migration of zinc in the plane of the coincidence interface between Rh(111) and the N-terminated (111) face of TiN, matched at 16:13 surface cells, rotated by 13.9°, TiN strained by -0.4% and -0.4% / RPBE (remark: the same calculation in r2SCAN missed its lab check; an idealized interface) / energy difference between substitutional Zn and the most stable state of Zn there 0.00 eV / energy of the Zn_Rh–V_Rh pair relative to the most stable Zn state there 0.31 eV